Calculations on In-site Au in bixbyite indium(III) oxide (Ia$\bar{3}$, no. 206) (charge +1, spin 1/2, on the In site with 6 O at a mean 2.18 Å, about Ci symmetry, nucleus: In with 6 O at 2.12 to 2.27 Å, 3.38 Å from the atom with the most spin, mean of 2 alike) with HSE (remark: this charge is never the stable one; the isotropic part lacks core polarization) yield an A$_{iso}$(¹¹⁵In) of -48.2 MHz and a ¹¹⁵In dipolar hyperfine coupling T (A∥ = A$_{iso}$ + 2T) of 1.12 MHz.